1. monoclinic F3La3N2 in C2/m, #12: r2SCANh, of the electrons alone, at long wavelengths optical birefringence 0.306, optical refractive index 2.022
2. Ti2Nb in P6/mmm, (20-21) surface: r²SCAN work function φ 3.43 eV
3. cubic Mg4PdRh in F-43m, #216: r²SCAN r2SCAN electron-phonon resistivity at room temperature in the lowest-resistivity direction, including any SOC correction 15.83 μΩ-cm
4. rhombohedral NRa2 in R-3m, #166: optB86b-vdW net magnetic moment μ 0.00 μ_B/atom